{"formula": "Ti", "sg": "P63/mmc", "case": "free-standing 0.23 nm thick (0001) film, 1 atomic layer, 300 K, current along [11-20]", "xc": "RPBE on rescaled r²SCAN geometries", "remark": "not checked against measurements", "width-normalized ballistic conductance at ΔEF = -0.2 eV [G₀/nm]": 5.09, "width-normalized ballistic conductance at ΔEF = -0.1 eV [G₀/nm]": 5.30, "width-normalized ballistic conductance at ΔEF = +0.1 eV [G₀/nm]": 5.10, "width-normalized ballistic conductance at ΔEF = +0.2 eV [G₀/nm]": 5.16}
{"formula": "CW", "sg": "P-6m2", "case": "freestanding (0001) thin film (t = 0.71 nm), 5 atomic layers, both faces W-terminated, with 6.8 Cl atoms/nm² adsorbed in an ordered layer on the top face, 300 K, current along [11-20]", "xc": "RPBE on rescaled r²SCAN geometries", "remark": "not checked against measurements; the adsorbed atoms are so close that they probably repel and overlap", "width-normalized ballistic conductance at ΔEF = -0.2 eV [G₀/nm]": 4.37, "width-normalized ballistic conductance at ΔEF = -0.1 eV [G₀/nm]": 4.57, "width-normalized ballistic conductance at ΔEF = +0.1 eV [G₀/nm]": 4.84, "width-normalized ballistic conductance at ΔEF = +0.2 eV [G₀/nm]": 4.64}